DFT results

Formula & Space group & Theory & Remark & Highest-frequency Γ mode without LO–TO splitting [1/cm] \\
\hline
Cr$_3$Te$_4$ & C2/m, #12 & r2SCAN+rVV10 & without LO-TO splitting & 233 \\
Cr$_8$FeZn$_3$S$_{16}$ & R3m, #160 & r²SCAN & without LO-TO splitting & 399 \\
BiCu2O4 & Fddd & r²SCAN & has imaginary modes; without LO-TO splitting & 593 \\
AuBiSrTe$_3$ & P2$_1$/m, #11 & r2SCAN+rVV10 & has imaginary modes; without LO-TO splitting & 130 \\
Sr$_2$MnB$_2$O$_6$ & R-3m, #166 & r2SCAN+U & has imaginary modes; without LO-TO splitting & 1253 \\
SnTiO$_4$ & I4$_1$md, #109 & r²SCAN & without LO-TO splitting & 780 \\
Ta$_2$Ba$_2$O$_7$ & Cmcm, #63 & r²SCAN & without LO-TO splitting & 866 \\
Nb$_2$La$_5$O$_{12}$ & C2/m, #12 & r²SCAN & without LO-TO splitting & 712 \\